Formula, System, Method, Remark, Result
unmodified WO₃(001) in the monoclinic phase, "ordered monolayer of the alcohol C8H18O (R-OH → RO* + H*, R = octyl, H* on a surface anion), 3.69 molecules per nm², 2 per cell", rev-vdW-DF2, "protons moved, so the layer isn't quite the equation's product", number of gauche bonds in the tails 0 per cell; mean number of bonds to the surface 1 per molecule; mean bond length from the molecule's O to the surface's W 2.29 Å
bare Cu(111), "ordered monolayer of the thiol C11H24S (R-SH → RS* + ½ H2, R = undecyl), 4.55 molecules per nm², 1 per cell", rev-vdW-DF2, without the metal adatoms that real thiolates bind, number of gauche bonds in the tails 0 per cell; mean number of bonds to the surface 2 per molecule; mean bond length from the molecule's S to the surface's Cu 2.29 Å
clean Ru(0001) single-crystal surface, "ordered monolayer of the thiol C10H5F17S (R-SH → RS* + ½ H2, R = 1H,1H,2H,2H-perfluorodecyl), 2.65 molecules per nm², 1 per cell", rev-vdW-DF2, -, number of gauche bonds in the tails 0 per cell; mean number of bonds to the surface 3 per molecule; mean bond length from the molecule's S to the surface's Ru 2.31 Å
clean W(110) single-crystal surface, "ordered monolayer of the phosphonic acid C10H6F17O3P (R-PO(OH)2 → RPO3* + H2, R = 1H,1H,2H,2H-perfluorodecyl), 2.83 molecules per nm², 1 per cell", rev-vdW-DF2, -, number of gauche bonds in the tails 0 per cell; mean number of bonds to the surface 3 per molecule; mean bond length from the molecule's O to the surface's W 2.07 Å
bare Mo(110), "ordered monolayer of the phosphonic acid C18H39O3P (R-PO(OH)2 → RPO3H* + ½ H2, R = octadecyl), 3.58 molecules per nm², 1 per cell", rev-vdW-DF2, -, number of gauche bonds in the tails 0 per cell; mean number of bonds to the surface 3 per molecule; mean bond length from the molecule's O to the surface's Mo 2.24 Å
(101)-oriented α-cristobalite SiO₂ with 4.9 × 10¹⁴ single ≡Si-OH groups per cm², "ordered monolayer of the silanetriol C10H7F17O3Si (O-H* + R-Si(OH)3 → O-Si(OH)2R* + H2O, R = 1H,1H,2H,2H-perfluorodecyl), 2.45 molecules per nm², 1 per cell", rev-vdW-DF2, the silanes aren't cross-linked, number of gauche bonds in the tails 0 per cell; mean number of bonds to the surface 1 per molecule; bond length from the molecule's Si to the surface's O 1.66 Å
bare Cu₂O(111) surface, "ordered monolayer of the phosphonic acid C11H25O3P (R-PO(OH)2 → RPO3H* + H*, R = undecyl, H* on a surface anion), 4.84 molecules per nm², 3 per cell", rev-vdW-DF2, "a non-stoichiometric surface may be more stable; not every molecule is bonded to the surface; protons moved, so the layer isn't quite the equation's product; includes a rearrangement of the surface", number of gauche bonds in the tails 0 per cell; mean number of bonds to the surface 0.67 per molecule; mean bond length from the molecule's O to the surface's Cu 1.88 Å
clean Ta(110) single-crystal surface, "ordered monolayer of the thiol C12H26S (R-SH → RS* + ½ H2, R = dodecyl), 5.21 molecules per nm², 2 per cell", rev-vdW-DF2, -, number of gauche bonds in the tails 0 per cell; mean number of bonds to the surface 3.5 per molecule; mean bond length from the molecule's S to the surface's Ta 2.59 Å
hydroxyl-covered (0001) plane of α-phase Al₂O₃ with 15.3 × 10¹⁴ bridging OH groups per cm², "ordered monolayer of the silanetriol C8H20O3Si (O-H* + R-Si(OH)3 → O-Si(OH)2R* + H2O, R = octyl), 5.11 molecules per nm², 1 per cell", rev-vdW-DF2, the silanes aren't cross-linked, number of gauche bonds in the tails 0 per cell; mean number of bonds to the surface 1 per molecule; bond length from the molecule's Si to the surface's O 1.66 Å
bare Ag(111), "ordered monolayer of the thiol C8H18S (R-SH → RS* + ½ H2, R = octyl), 3.97 molecules per nm², 2 per cell", rev-vdW-DF2, without the metal adatoms that real thiolates bind, number of gauche bonds in the tails 0 per cell; mean number of bonds to the surface 2.5 per molecule; mean bond length from the molecule's S to the surface's Ag 2.58 Å
pristine anatase TiO₂(101), "ordered monolayer of the phosphonic acid C18H39O3P (R-PO(OH)2 → RPO3H* + H*, R = octadecyl, H* on a surface anion), 5.17 molecules per nm², 2 per cell", rev-vdW-DF2, "protons moved, so the layer isn't quite the equation's product", number of gauche bonds in the tails 0 per cell; mean number of bonds to the surface 1 per molecule; mean bond length from the molecule's O to the surface's Ti 2.06 Å
unmodified HfO₂(-111) in the monoclinic phase, "ordered monolayer of the thiol C18H38S (R-SH → RS* + H*, R = octadecyl, H* on a surface anion), 2.29 molecules per nm², 1 per cell", rev-vdW-DF2, -, number of gauche bonds in the tails 0 per cell; mean number of bonds to the surface 2 per molecule; mean bond length from the molecule's S to the surface's Hf 2.73 Å
clean Co(0001) single-crystal surface, "ordered monolayer of the amine C4H11N (R-NH2 → RNH2*, R = butyl), 4.76 molecules per nm², 1 per cell", rev-vdW-DF2, -, number of gauche bonds in the tails 0 per cell; mean number of bonds to the surface 1 per molecule; bond length from the molecule's N to the surface's Co 2.13 Å
unmodified ZrO₂(-111) in the monoclinic phase, "ordered monolayer of the phosphonic acid C4H11O3P (R-PO(OH)2 → RPO3H* + H*, R = butyl, H* on a surface anion), 2.25 molecules per nm², 1 per cell", rev-vdW-DF2, "protons moved, so the layer isn't quite the equation's product", number of gauche bonds in the tails 0 per cell; mean number of bonds to the surface 3 per molecule; mean bond length from the molecule's O to the surface's Zr 2.19 Å
clean Au(111) single-crystal surface, "ordered monolayer of the thiol C11H24S (R-SH → RS* + ½ H2, R = undecyl), 5.49 molecules per nm², 2 per cell", rev-vdW-DF2, without the metal adatoms that real thiolates bind; without the herringbone reconstruction, number of gauche bonds in the tails 0 per cell; mean number of bonds to the surface 2 per molecule; mean bond length from the molecule's S to the surface's Au 2.52 Å
bare TiN(100) surface, "ordered monolayer of the phosphonic acid C12H27O3P (R-PO(OH)2 → RPO3* + H2, R = dodecyl), 3.74 molecules per nm², 1 per cell", rev-vdW-DF2, -, number of gauche bonds in the tails 0 per cell; mean number of bonds to the surface 3 per molecule; mean bond length from the molecule's O to the surface's Ti 1.99 Å